Computed values

tetragonal Al1 Ga2 Ni4 Pd1 [P4/mmm]
functional: WC
remark: doubtful: it includes the strain energy of another functional's geometry
excess enthalpy over a mechanical mixture of P4/mmm Ni4PdAl3 and P4/mmm Ni4PdGa3: -5.945 meV per atom